First-principles data

Ca1 Co1 H6 Li1 (space group F4̄3m, #216), biaxial ε_∥ = +2%, (110) plane by DFT-PBEsol → strain energy 1.956 meV per atom, average in-plane stress (tensile positive) 1.829 GPa
PdPt5Ag2 (space group Immm), +1.6% uniaxial strain along [001], other dimensions held by PET-OMat-S (machine-learned potential) → strain energy 2.787 meV per atom, axial stress under uniaxial loading (tensile positive) 3.412 GPa
I3 In2 Na1 (space group Immm, #71), ε_biax = -4.5% in the (010) plane, all other strains zero by MACE-MPA-0 (machine-learned potential) → strain energy 25.60 meV per atom, average in-plane stress (tensile positive) -2.539 GPa
L12 TaCo3 (space group Pm-3m), +0.8% biaxial strain in the (111) plane by EAM (force field) → strain energy 1.971 meV per atom, average in-plane stress (tensile positive) 3.151 GPa
ordered Mo₀.₇₅W₀.₂₅O₃ (space group P1, #1), ε_biax = +3% in the (001) plane, all other strains zero by PET-OMAD-S (machine-learned potential) → strain energy 6.657 meV per atom, average in-plane stress (tensile positive) 2.718 GPa
anatase-type zirconia, biaxial ε_∥ = +1.2%, (110) plane by PET-OMat-S (machine-learned potential) → strain energy 2.240 meV per atom, average in-plane stress (tensile positive) 2.033 GPa
B2 VRu, ε = +4.5% along [111], all other strain components zero by PET-OMAD-S (machine-learned potential) → strain energy 28.25 meV per atom, axial stress under uniaxial loading (tensile positive) 14.56 GPa
Al2 As2 In1 N1 (space group I4̄m2, #119), biaxial ε_∥ = +2%, (001) plane by SevenNet-0 (machine-learned potential) → strain energy 4.068 meV per atom, average in-plane stress (tensile positive) 1.823 GPa
Bi2 Ca1 O6 Sn1 (space group R3, #146), under uniaxial strain of +0.5% in the [112̄0] direction by MACE-MPA-0 (machine-learned potential) → strain energy 0.054 meV per atom, axial stress under uniaxial loading (tensile positive) 0.220 GPa
As5 B1 Ga2 In2 (space group I4̄m2, #119), ε = +4.5% along [110], all other strain components zero by DFT-PBEsol → strain energy 13.81 meV per atom, axial stress under uniaxial loading (tensile positive) 4.289 GPa
cubic zinc peroxide, biaxial ε_∥ = -4.5%, (001) plane by AM05 → strain energy 37.64 meV per atom, average in-plane stress (tensile positive) -14.94 GPa
Mg6 O7 Zn1 (space group I4/mmm, #139), ε_biax = +2.4% in the (110) plane, all other strains zero by DFT (r2SCAN) → strain energy 12.21 meV per atom, average in-plane stress (tensile positive) 8.538 GPa